Q: What does r2SCAN give for ordered Cr<sub>2</sub>Ga<sub>0.5</sub>Al<sub>0.5</sub>C (P-6m2)?
A: The DOS within ~0.4 eV of E<sub>F</sub> is 0.805 states/eV per atom.